DFT results

BaCuSnSe4 (I4mm) by GGA-PBEsol -> E$_{form}$ -0.5 eV atom⁻¹
Sn3GeO4 (Cm) by GGA-PBEsol -> calculated smallest direct gap 1.616 eV